Simulation summary

The band of the Hf-Cl stretch of Cl bonded to Hf (the lower in wavenumber of 2 such; one mode per cell) at the reacting site after the step N-H* + HfCl4 → N-HfCl3* + HCl on (NH₂ + H)/Si(100)-(2×1) with one pair on every dimer and all pairs oriented alike along the row (lateral cell size 1.2 nm²) was studied in GGA-PBEsol (remark: the product may have lower forms; less sure, as it couples to atoms that were held), where its harmonic normal-mode frequency equals 301 cm-1.
ruthenium interstitial in amorphous SiBCN with 8% hydrogen (in charge state +1, mean value across supercells) was studied in r²SCAN (remark: the glass is a bond-switching model; charge or spin leaves the guest in some cells; an electronic state is unsure), where its QTAIM charge of Ru at the transition state of migration equals 0.13 e and its strain energy of the glass at the transition state of migration equals 0.75 eV.
Within r2SCAN ΔSCF on r2SCAN+rVV10 geometries, a Sb atom (in C6H18SbSi2Zn; bonded to Zn and 2 Si) of the adsorbed product of the step O-ZnCl* + Sb(SiMe3)3 → O-Zn(Sb(SiMe3)2)* + SiMe3Cl (earlier: ZnCl2 binds at O-H and loses Cl as HCl) on α-cristobalite SiO2(101) with 4.9 single silanols per nm² (coverage 0.61 per nm²) (remark: not checked against measurements; the product may have lower forms) is found to have a core-level Sb 3d5/2 binding-energy shift (relative to Sb bonded to 3 Si in gaseous Sb(SiMe3)3) of 0.25 eV, an initial-state part of the Sb 3d5/2 shift (relative to Sb bonded to 3 Si in gaseous Sb(SiMe3)3) of 0.82 eV and a final-state (screening) part of the Sb 3d5/2 shift (relative to Sb bonded to 3 Si in gaseous Sb(SiMe3)3) of -0.57 eV.
Within CCSD(T)//ωB97X-D3(BJ), gaseous MoCp(CO) (name: carbonyl(cyclopentadienyl)molybdenum) (remark: a ground state's spin is unsure) is found to have an adiabatic electron affinity (AEA) of 0.80 eV.
VSi2 (P6222) (C40 structure, in tension along [10-10], other stresses relaxed) was studied in r²SCAN, where its σ_true at 15% tensile strain equals 26.7 GPa, its σ_true at 17.5% tensile strain equals 26.5 GPa and its σ_true at 20% tensile strain equals 23.9 GPa.
Within rev-vdW-DF2//r2SCAN+rVV10, the ligand transfer F* + Ga(CH3)3 → CH3* + GaF(CH3)2, which hands CH3 to a top Hf atom (originally bonded to 5 F and 1 O) on amorphous HfO₂ with 6.7 F/nm² (lateral cell area of 1.19 nm²) (remark: not checked against measurements; one patch of a glass that a learned potential made; the surface is metastable, as it has a lower form) is found to have a ΔE_ads before reaction (negative if bound) of -0.73 eV, a ΔE_r from isolated reactants to desorbed products of 0.91 eV, a reaction energy from the separated reactants to the adsorbed products, before desorption of -0.36 eV and a desorption energy (E_des) of the gas-phase product of 1.27 eV.
Within PBE0-D3(BJ)/SMD//B3LYP-D4, Si–O bond cleavage in Si(OSiH₃)₃-OSiH₃ (SiO₂ cluster model) by HF with HCl in aqueous solution (associative route in 1 M pre-associated etchant with 3 extra explicit solvent waters) (remark: this method missed its lab check) is found to have a Gibbs free energy of association of the separated reactants into the reactant complex at 25 °C of 36.0 kJ/mol, a Gibbs free energy of the first transition state (Si-F bond formation and 2 H transfers) relative to the separated reactants at 25 °C of 77.6 kJ/mol, a Gibbs free energy of the first intermediate (adduct) relative to the separated reactants at 25 °C of 76.1 kJ/mol, a relative Gibbs energy of the adduct INT2 (25 °C, separated reactants as zero) of 60.2 kJ/mol, a ΔG(TS3, Si–O cleavage) vs. separated reactants at 25 °C of 61.6 kJ/mol and a free energy of the product complex with respect to the isolated reactants at 25 °C of 33.4 kJ/mol.
C diffusion along the Σ13 (431)[-111] symmetric tilt grain boundary in fcc Cu was studied in GGA-PBEsol (remark: the same calculation in r2SCAN missed its lab check), where its relative energy of substitutional C, referenced to the most stable C state there equals 0.00 eV and its energy of the C interstitial relative to the lowest-energy C configuration there equals 0.03 eV.
Within GGA-PBEsol, the band of the antisymmetric Ru-C stretch of CH bonded to two C and Ru (mixed with the skeletal bend at CH bonded to two C and Ru; 2 modes per cell) at the reacting site after the step RuCp2 → Ru(C5H5)* + C5H5* on pristine Ir(111) (lateral cell size 1.0 nm²) (remark: the product may have lower forms) is found to have a mean length of the bonds involved in the stretch of 2.218 Å.
A Zr atom (bonded to 5 O at 2.01 to 2.33 Å and 1 Hf at 3.63 Å; 1.9 Å from the defect's centre; 3.7 Å into the amorphous Hf0.5Zr0.5O2 from the interface) at an O vacancy (charge 0; 2.7 Å into the amorphous Hf0.5Zr0.5O2 from the interface) in a stack of a-Hf₀.₅Zr₀.₅O₂/a-SiO₂ stack was studied in HSE06 ΔSCF (remark: atoms' shifts narrowly missed their lab check; one small model of the interface), where its Zr 3d core-level shift (CLS) referenced to the same atom in the defect-free cell equals -1.30 eV.
Within optB88-vdW//rev-vdW-DF2, SiH₃N(CH₃)₂* → SiH₂N(CH₃)₂* + H* over RuSi(110) in the CsCl structure type, Ru/Si-terminated, carrying 3.1 PF₃/nm² (simulation cell of 0.97 nm² in the surface plane) (remark: the same calculation in rev-vdW-DF2 missed its lab check on clean surfaces' barriers) is found to have an activation barrier relative to the adsorbed reactant of 0.26 eV, a transition-state energy referenced to the vapor-phase reactant of -1.21 eV and a transition-state energy relative to that on the clean surface, both referenced to the gas phase of 0.62 eV.
Within r2SCAN+rVV10//rev-vdW-DF2, atomic N coadsorbed with 2.9 preadsorbed PF₃ per nm² on Ru(0001) (simulation cell of 1.02 nm² in the surface plane) (remark: the same calculation in rev-vdW-DF2 missed its lab check on clean surfaces) is found to have a formation energy referenced to gas-phase NH₃ and H₂ of -0.32 eV and a ΔE_ads relative to the clean surface (positive = weaker adsorption) of 0.05 eV.
Within r2SCAN+rVV10, the reaction Si-N + H2S → Si-SH + H-N of one molecule with one Si-N bond in amorphous phase of Si₂N₂O (at one 1.72 Å bond picked for a low transition state, with the attacked Si bonded to 1 O and 3 N, and the leaving N to 3 Si at angles of 87° and 122° to the bond, at the transition state) (remark: a learned potential made the glass; the attacked bond doesn't fully break) is found to have a Bader charge on the attacked Si atom of 3.08 e, a partial charge (Bader) on the leaving N of -2.10 e, a QTAIM charge of the molecule's S atom of -0.51 e and a QTAIM charge of the transferred H atom of 0.46 e.
the gas-phase ligand exchange Co(tmeda)Cl2 + SiH2I2 → Co(tmeda)ClI + SiH2ClI (tmeda: tetramethylethylenediamine) was studied in transition-state theory with Eckart tunneling on r2SCAN-D4//ωB97X-D3(BJ) (remark: not checked against measurements), where its common logarithm of the high-pressure limiting rate coefficient in cm³ molecule⁻¹ s⁻¹ at 100 °C equals -22.9, its common logarithm of the high-pressure limiting rate coefficient in cm³ molecule⁻¹ s⁻¹ at 200 °C equals -21.5, its common logarithm of the high-pressure limiting rate coefficient in cm³ molecule⁻¹ s⁻¹ at 300 °C equals -20.6 and its common logarithm of the high-pressure limiting rate coefficient in cm³ molecule⁻¹ s⁻¹ at 400 °C equals -20.0.
the reaction Al(C2H5)3* → Al(C2H5)2* + C2H5* on Al-terminated γ-TiAl(110) precovered with 17.5 F per nm² (1.37 nm² cell) was studied in harmonic transition-state theory on optB88-vdW//rev-vdW-DF2 (remark: the same calculation in rev-vdW-DF2 missed its lab check on clean surfaces' barriers; the surface itself rearranges; the layer has a lower arrangement that the search missed; the barrier may be too high, as the path starts above the reactants' lowest state; the search may have missed a lower arrangement of the layer; may include a further rebuilding of the surface; may be too fast, as any rise to the separated fragments isn't counted), where its log10 of the forward rate coefficient in s⁻¹ at 200 °C equals 2.5, its log10 of the forward rate coefficient in s⁻¹ at 300 °C equals 4.2 and its log10 of the forward rate coefficient in s⁻¹ at 400 °C equals 5.4.
Zr₂Si (dizirconium silicide) (I4/mcm, #140) (0.2 atomic percent excess zirconium) was studied in r2SCAN + transition-state theory with r2SCAN vibrations (remark: this method missed its lab check on diffusion in compounds; a lower path may exist), where its pre-exponential factor of the net-transport (non-tracer) diffusion coefficient of whole formula units in the basal plane equals 2 cm²/s.